Relaxed structures from a DFT study of an ordered monolayer of the carboxylic acid C5H10O2 (R-COOH → RCOO* + ½ H2, R = butyl) on bare Ir(111)

They can include metastable forms, forms that only their symmetry keeps from distorting, and reference structures, such as a clean host or a free molecule. Many lattices were held, and may come from another functional. Learned potentials proposed many of the starting structures, and made any amorphous part.

A slab (5 C, 9 H, 12 Ir and 2 O atoms), relaxed in rev-vdW-DF2 with the first 6 atoms held:
28
Lattice="-4.0664 -2.3477 0 0 -4.6954 0 0 0 36" pbc="T T F"
Ir -2.711 -3.13 1
Ir 0 -3.13 1
Ir -1.355 -0.783 1
Ir -1.355 -3.913 3.213
Ir -2.711 -1.565 3.213
Ir 0 -1.565 3.213
Ir -2.712 -4.706 5.449
Ir -4.065 -2.348 5.419
Ir -1.347 -2.342 5.448
Ir -2.717 -3.127 7.573
Ir -1.353 -5.471 7.665
Ir -0.005 -3.136 7.666
O -1.294 -5.272 9.762
O -0.164 -3.286 9.771
C -0.814 -4.231 10.33
C -1.143 -4.082 11.797
H -2.137 -3.59 11.811
H -1.296 -5.088 12.218
H -4.064 -4.64 12.159
C -0.164 -3.272 12.638
H -3.247 -6.127 12.652
H -1.654 -2.569 14.029
C -0.682 -3.096 14.065
H -0.898 -4.089 14.497
H -3.579 -3.682 14.601
C -3.793 -4.692 14.986
H -2.832 -5.223 15.079
H -0.145 -2.236 16

A slab (10 C, 18 H, 28 Ir and 4 O atoms), relaxed in rev-vdW-DF2 with the first 14 atoms held:
60
Lattice="-9.4882 -2.3477 0 0 -4.6954 0 0 0 36" pbc="T T F"
Ir -6.777 -5.478 1
Ir -4.066 -5.478 1
Ir -8.133 -3.13 1
Ir -5.422 -3.13 1
Ir -2.711 -3.13 1
Ir 0 -3.13 1
Ir -1.355 -0.783 1
Ir -8.133 -6.261 3.213
Ir -6.777 -3.913 3.213
Ir -4.066 -3.913 3.213
Ir -1.355 -3.913 3.213
Ir -5.422 -1.565 3.213
Ir -2.711 -1.565 3.213
Ir 0 -1.565 3.213
Ir -8.136 -4.688 5.414
Ir -5.404 -4.707 5.423
Ir -0.008 -4.691 5.422
Ir -6.79 -2.357 5.422
Ir -4.064 -2.356 5.427
Ir -2.708 -4.697 5.496
Ir -1.369 -2.343 5.45
Ir -9.461 -5.475 7.573
Ir -6.777 -5.486 7.594
Ir -5.458 -3.145 7.575
Ir -4.093 -5.481 7.667
Ir -8.117 -3.138 7.669
Ir -2.716 -3.119 7.665
Ir -1.32 -0.775 7.666
O -8.289 -3.109 9.778
O -2.93 -3.008 9.753
O -4.168 -1.088 9.762
O -1.084 -0.727 9.77
C -9.434 -3.033 10.344
C -3.733 -2.168 10.29
H -4.887 -3.494 11.381
H -5.969 -5.906 11.618
C -4.305 -2.582 11.626
C -9.403 -2.835 11.844
H -9.075 -6.483 12.002
H -2.028 -4.835 12.105
H -8.589 -3.464 12.245
H -3.48 -2.925 12.275
C -5.201 -1.57 12.329
H -1.522 -1.802 12.423
H -4.611 -5.382 12.629
C -1.23 -0.746 12.569
H -6.478 -3.054 13.224
C -5.877 -2.188 13.554
H -7.536 -5.472 13.661
C -1.124 -0.442 14.065
H -0.821 -4.082 14.202
H -5.106 -2.596 14.235
C -6.762 -5.903 14.32
H -3.244 -4.774 14.436
H -0.309 -1.049 14.504
H -6.171 -5.067 14.727
H -2.736 -1.759 14.719
C -2.424 -0.706 14.823
H -7.276 -6.393 15.162
H -2.318 -5.189 15.898

A slab (10 C, 18 H, 28 Ir and 4 O atoms), relaxed in rev-vdW-DF2 with the first 14 atoms held:
60
Lattice="-5.4218 -4.6954 0 1.3555 -7.0432 0 0 0 36" pbc="T T F"
Ir -4.066 -10.174 1
Ir -2.711 -7.826 1
Ir 0 -7.826 1
Ir -4.066 -5.478 1
Ir -1.355 -5.478 1
Ir -2.711 -3.13 1
Ir 0 -3.13 1
Ir -4.066 -8.608 3.213
Ir -1.355 -8.608 3.213
Ir -2.711 -6.261 3.213
Ir 0 -6.261 3.213
Ir -4.066 -3.913 3.213
Ir -1.355 -3.913 3.213
Ir 0 -1.565 3.213
Ir -2.719 -9.386 5.45
Ir -1.355 -7.047 5.426
Ir -5.414 -4.697 5.423
Ir -2.707 -4.709 5.447
Ir -1.352 -2.357 5.394
Ir -4.053 -7.041 5.459
Ir 0.003 -4.714 5.459
Ir 0.003 -7.868 7.576
Ir -2.675 -3.115 7.594
Ir -0.022 -3.129 7.604
Ir -4.062 -10.171 7.659
Ir -2.702 -7.824 7.665
Ir -4.093 -5.464 7.665
Ir -1.352 -5.481 7.665
O -1.428 -5.69 9.749
O -3.974 -10.328 9.751
O -2.557 -7.676 9.762
O -4.271 -5.303 9.781
C -2.006 -6.67 10.327
C -4.84 -4.303 10.341
C -2.039 -6.65 11.837
C -4.982 -4.338 11.847
H -2.194 -4.505 11.988
H -3.862 -9.247 12.065
H -3.066 -6.929 12.133
H 0.738 -6.934 12.057
H -1.4 -7.48 12.196
H -4.379 -5.17 12.239
H -0.569 -5.105 12.212
H -2.211 -9.809 12.301
C -3.266 -10.055 12.524
C -1.621 -5.321 12.46
C -3.489 -10.099 14.036
C -1.83 -5.296 13.974
H -1.987 -3.13 14.105
H 0.876 -5.649 14.235
H -2.888 -5.525 14.199
H -3.691 -7.944 14.321
H -1.249 -6.111 14.446
H -4.261 -3.883 14.475
H -0.372 -3.754 14.47
H -2.053 -8.556 14.609
C -1.445 -3.955 14.594
C -3.122 -8.791 14.735
H -1.673 -3.918 15.67
H -3.328 -8.837 15.815

A slab (10 C, 18 H, 28 Ir and 4 O atoms), relaxed in rev-vdW-DF2 with the first 14 atoms held:
60
Lattice="-9.4882 -2.3477 0 0 -4.6954 0 0 0 36" pbc="T T F"
Ir -6.777 -5.478 1
Ir -4.066 -5.478 1
Ir -8.133 -3.13 1
Ir -5.422 -3.13 1
Ir -2.711 -3.13 1
Ir 0 -3.13 1
Ir -1.355 -0.783 1
Ir -8.133 -6.261 3.213
Ir -6.777 -3.913 3.213
Ir -4.066 -3.913 3.213
Ir -1.355 -3.913 3.213
Ir -5.422 -1.565 3.213
Ir -2.711 -1.565 3.213
Ir 0 -1.565 3.213
Ir -5.429 -4.685 5.417
Ir -2.701 -4.696 5.414
Ir -4.082 -2.353 5.421
Ir -6.785 -2.343 5.422
Ir -8.148 -4.694 5.452
Ir -9.48 -2.354 5.477
Ir -1.35 -2.341 5.451
Ir -6.754 -5.48 7.574
Ir -4.071 -5.482 7.595
Ir -2.753 -3.119 7.576
Ir -8.1 -3.143 7.665
Ir -5.41 -3.138 7.674
Ir -0.01 -3.141 7.661
Ir -1.381 -0.774 7.662
O -0.227 -3.251 9.742
O -7.876 -3.156 9.77
O -5.593 -3.143 9.787
O -1.45 -0.485 9.756
C -1.002 -4.111 10.291
C -6.74 -3.131 10.351
H -2.027 -2.767 11.491
H -3.246 -5.019 11.6
C -1.513 -3.733 11.662
C -6.73 -3.041 11.862
H -8.868 -3.19 12.138
H -6.649 -1.962 12.104
H -5.794 -3.503 12.219
H -8.017 -4.718 12.316
C -2.466 -4.721 12.325
H -0.65 -3.494 12.308
C -7.952 -3.64 12.556
H -1.925 -0.948 12.597
H -3.685 -3.215 13.265
H -4.823 -5.474 13.631
C -3.117 -4.113 13.569
C -7.903 -3.44 14.072
C -4.04 -5.084 14.304
H -2.333 -3.754 14.262
H -7.78 -2.361 14.29
H -0.568 -1.102 14.435
H -7.003 -3.935 14.479
H -9.288 -5.046 14.593
H -3.48 -1.254 14.693
C -9.148 -3.968 14.785
H -4.54 -4.598 15.157
H -9.081 -3.829 15.875

A slab (5 C, 9 H, 16 Ir and 2 O atoms), relaxed in rev-vdW-DF2 with the first 8 atoms held:
32
Lattice="-5.4218 0 0 0 -4.6954 0 0 0 36" pbc="T T F"
Ir -2.711 -3.13 1
Ir 0 -3.13 1
Ir -4.066 -0.783 1
Ir -1.355 -0.783 1
Ir -4.066 -3.913 3.213
Ir -1.355 -3.913 3.213
Ir -2.711 -1.565 3.213
Ir 0 -1.565 3.213
Ir -4.073 -2.351 5.42
Ir -1.351 -2.345 5.435
Ir -2.698 -0.005 5.427
Ir -0.005 -4.684 5.456
Ir -2.732 -3.14 7.588
Ir -4.036 -0.776 7.585
Ir -5.416 -3.118 7.664
Ir -1.358 -0.789 7.661
O -0.036 -2.898 9.772
O -1.262 -0.968 9.757
C -0.608 -1.903 10.336
H -4.585 -0.029 11.469
C -0.434 -1.753 11.825
H -3.697 -1.51 11.852
C -4.593 -0.921 12.123
H -1.32 -1.231 12.216
H -0.368 -2.747 12.295
H -3.199 -3.49 13.246
C -4.532 -0.487 13.59
H -0.015 -4.591 13.823
H -2.372 -0.264 13.806
C -3.288 -4.359 13.919
H -4.575 -1.378 14.244
H -3.312 -3.987 14.955

A slab (5 C, 9 H, 16 Ir and 2 O atoms), relaxed in rev-vdW-DF2 with the first 8 atoms held:
32
Lattice="2.7109 4.6954 0 -2.7109 4.6954 0 0 0 36" pbc="T T F"
Ir 0 1.565 1
Ir -1.355 3.913 1
Ir 1.355 3.913 1
Ir 0 6.261 1
Ir 0 3.13 3.213
Ir -1.355 5.478 3.213
Ir 1.356 5.478 3.213
Ir 0 7.826 3.213
Ir -1.355 2.348 5.433
Ir 1.35 2.343 5.426
Ir -0.007 4.692 5.427
Ir -2.701 4.7 5.454
Ir 1.369 3.92 7.592
Ir -0.011 6.255 7.595
Ir 0.002 1.577 7.668
Ir -1.344 3.911 7.678
O -0.11 1.742 9.76
O -1.234 3.733 9.787
C -0.678 2.727 10.346
C -0.687 2.673 11.857
H -1.581 6.208 11.948
H 1.335 6.551 12.14
H 1.374 3.248 12.203
H -1.113 3.615 12.238
C 0.703 2.402 12.446
C 0.66 2.186 13.96
H -0.21 5.721 14.098
H -0.016 1.339 14.184
H 0.21 3.071 14.449
H 0.009 7.462 14.383
C -0.671 6.612 14.557
H -0.723 6.441 15.643

A slab (5 C, 9 H, 16 Ir and 2 O atoms), relaxed in rev-vdW-DF2 with the first 8 atoms held:
32
Lattice="-5.4218 0 0 0 -4.6954 0 0 0 36" pbc="T T F"
Ir -2.711 -3.13 1
Ir 0 -3.13 1
Ir -4.066 -0.783 1
Ir -1.355 -0.783 1
Ir -4.066 -3.913 3.213
Ir -1.355 -3.913 3.213
Ir -2.711 -1.565 3.213
Ir 0 -1.565 3.213
Ir -4.058 -2.351 5.421
Ir -1.359 -2.345 5.435
Ir -0.013 -0.005 5.428
Ir -2.706 -4.685 5.455
Ir -5.4 -3.14 7.587
Ir -4.096 -0.776 7.587
Ir -2.718 -3.119 7.664
Ir -1.354 -0.788 7.658
O -2.634 -2.925 9.775
O -1.439 -0.978 9.752
C -2.033 -1.947 10.337
C -2.036 -1.903 11.848
H -0.325 -0.594 11.953
H -2.789 -1.144 12.136
H -2.389 -2.876 12.226
H -5.355 -2.304 12.179
C -0.673 -1.523 12.438
C -0.723 -1.33 13.954
H -4.451 -4.66 14.073
H -1.488 -0.567 14.195
H -4.025 -1.67 14.35
H -1.061 -2.265 14.44
C -4.797 -0.905 14.535
H -4.852 -0.744 15.623
